{"compound": "Pt3Al", "space_group": "R-3m", "method": "mBEEF", "volume per atom [Å^3/atom]": 14.1}
{"compound": "Sc4S", "space_group": "R-3m", "method": "PBEsol", "volume per atom [Å^3/atom]": 21.9}
{"compound": "Ca2AuPd", "space_group": "Fm-3m, no. 225", "method": "PET-OMat-S (machine-learned potential)", "volume per atom [Å^3/atom]": 23.3}
{"compound": "Rb2BiSbO4", "space_group": "C2, no. 5", "method": "CHGNet 0.3.0+D3(BJ) (machine-learned potential)", "volume per atom [Å^3/atom]": 20.5}
{"compound": "NbMoNi4Si6", "space_group": "Pm, no. 6", "method": "MACE-MPA-0 (machine-learned potential)", "remark": "doubtful: it relaxed to a cell whose proportions differ from the given one's by over 8%", "volume per atom [Å^3/atom]": 13.9}
{"compound": "Sr6SiGeO2", "space_group": "Imm2, no. 44", "method": "HISS", "volume per atom [Å^3/atom]": 25.4}
{"compound": "Ru3Zn", "space_group": "Pmmm", "method": "vdW-DF-cx", "volume per atom [Å^3/atom]": 13.5}
{"compound": "In3AlP2As2", "space_group": "C2, no. 5", "method": "SevenNet-0 (machine-learned potential)", "volume per atom [Å^3/atom]": 26.2}